Computed values

rev-vdW-DF2 run on bare Ir(111) surface, ordered monolayer of the phosphonic acid C11H23O3P (R-PO(OH)2 → RPO3H* + ½ H2, R = undec-10-enyl) (remark: not checked against measurements; a thicker slab probably binds a little more strongly; a small difference, which magnifies errors) finished: differential reaction energy per molecule from 3.93 to 4.49 molecules/nm² (negative = favorable) = -1.9 eV, differential reaction energy per molecule from 4.49 to 5.24 molecules/nm² (negative = favorable) = -1.7 eV
rev-vdW-DF2 run on pristine (110) surface of rutile SnO₂, ordered monolayer of the phosphonic acid C6H6F9O3P (R-PO(OH)2 → RPO3H* + H*, R = 1H,1H,2H,2H-perfluorohexyl, H* on a surface anion) (remark: not checked against measurements; sensitive to the slab's thickness; a small difference, which magnifies errors; at one density or more, protons moved, so the layer isn't quite the equation's product) finished: differential reaction energy per molecule from 1.86 to 2.33 molecules/nm² (negative = favorable) = -3.6 eV
optB88-vdW on rev-vdW-DF2 geometries run on bare monoclinic ZrO2(-111), ordered monolayer of the alcohol C10H5F17O (R-OH → RO* + H*, R = 1H,1H,2H,2H-perfluorodecyl, H* on a surface anion) (remark: not checked against measurements; a small difference, which magnifies errors; at one density or more, protons moved, so the layer isn't quite the equation's product) finished: differential reaction energy per molecule from 2.25 to 3.38 molecules/nm² (negative = favorable) = -2.1 eV
optB88-vdW on rev-vdW-DF2 geometries run on bare hexagonal La2O3(0001), ordered monolayer of the sulfonic acid C10H5F17O3S (R-SO3H → RSO3* + H*, R = 1H,1H,2H,2H-perfluorodecyl, H* on a surface anion) (remark: not checked against measurements; a small difference, which magnifies errors; at one density or more, includes a rearrangement of the surface) finished: differential reaction energy per molecule from 2.49 to 2.99 molecules/nm² (negative = favorable) = -3.9 eV, differential reaction energy per molecule from 2.99 to 3.74 molecules/nm² (negative = favorable) = -4.2 eV
optB88-vdW on rev-vdW-DF2 geometries run on bare Ta(110) surface, ordered monolayer of the alcohol C10H5F17O (R-OH → RO* + ½ H2, R = 1H,1H,2H,2H-perfluorodecyl) (remark: not checked against measurements; a small difference, which magnifies errors) finished: differential reaction energy per molecule from 2.61 to 3.26 molecules/nm² (negative = favorable) = -3.8 eV, differential reaction energy per molecule from 3.26 to 3.72 molecules/nm² (negative = favorable) = -2.6 eV
optB88-vdW on rev-vdW-DF2 geometries run on bare Rh(111) surface, ordered monolayer of the carboxylic acid C3H6O2 (R-COOH → RCOO* + ½ H2, R = ethyl) (remark: not checked against measurements; a small difference, which magnifies errors) finished: differential reaction energy per molecule from 4.02 to 4.60 molecules/nm² (negative = favorable) = -1.4 eV, differential reaction energy per molecule from 4.60 to 5.36 molecules/nm² (negative = favorable) = -1.1 eV
r²SCAN+rVV10 on rev-vdW-DF2 geometries run on bare Al(111) surface, ordered monolayer of the amine C10H6F17N (R-NH2 → RNH2*, R = 1H,1H,2H,2H-perfluorodecyl) (remark: not checked against measurements; a thicker slab binds a little more weakly; a small difference, which magnifies errors) finished: differential reaction energy per molecule from 2.42 to 2.90 molecules/nm² (negative = favorable) = -1.1 eV, differential reaction energy per molecule from 2.90 to 3.63 molecules/nm² (negative = favorable) = -1.9 eV
optB88-vdW on rev-vdW-DF2 geometries run on bare MgO(100) surface, ordered monolayer of the sulfonic acid C10H5F17O3S (R-SO3H → RSO3* + H*, R = 1H,1H,2H,2H-perfluorodecyl, H* on a surface anion) (remark: not checked against measurements; a small difference, which magnifies errors) finished: differential reaction energy per molecule from 2.84 to 3.25 molecules/nm² (negative = favorable) = -3.6 eV, differential reaction energy per molecule from 3.25 to 3.79 molecules/nm² (negative = favorable) = -4.5 eV
BEEF-vdW on rev-vdW-DF2 geometries run on bare WC(0001), ending in W, ordered monolayer of the carboxylic acid C9H18O2 (R-COOH → RCOO* + ½ H2, R = octyl) (remark: not checked against measurements; a small difference, which magnifies errors; at one density or more, a carboxylate has bent over, and binds through its carbon too) finished: differential reaction energy per molecule from 3.90 to 4.55 molecules/nm² (negative = favorable) = -1.1 eV, differential reaction energy per molecule from 4.55 to 5.47 molecules/nm² (negative = favorable) = -2.9 eV
optB88-vdW on rev-vdW-DF2 geometries run on Si(111), with one OH on each top Si atom, ordered monolayer of the aminosilane C22H49NSi (O-H* + R-SiMe2(NMe2) → O-SiMe2R* + HNMe2, R = octadecyl) (remark: not checked against measurements; a small difference, which magnifies errors) finished: differential reaction energy per molecule from 2.23 to 2.61 molecules/nm² (negative = favorable) = -3.2 eV, differential reaction energy per molecule from 2.61 to 3.13 molecules/nm² (negative = favorable) = -0.7 eV
rev-vdW-DF2 run on bare NiAl(110), ordered monolayer of the thiol C10H5F17S (R-SH → RS* + ½ H2, R = 1H,1H,2H,2H-perfluorodecyl) (remark: not checked against measurements; a small difference, which magnifies errors) finished: differential reaction energy per molecule from 2.47 to 2.89 molecules/nm² (negative = favorable) = -1.6 eV, differential reaction energy per molecule from 2.89 to 3.46 molecules/nm² (negative = favorable) = -1.9 eV
BEEF-vdW on rev-vdW-DF2 geometries run on pristine (110) surface of rutile TiO₂, ordered monolayer of the alcohol C18H38O (R-OH → RO* + H*, R = octadecyl, H* on a surface anion) (remark: not checked against measurements; sensitive to the slab's thickness; a small difference, which magnifies errors; at one density or more, not every molecule is bonded to the surface; at one density or more, protons moved, so the layer isn't quite the equation's product) finished: differential reaction energy per molecule from 3.49 to 5.23 molecules/nm² (negative = favorable) = -1.7 eV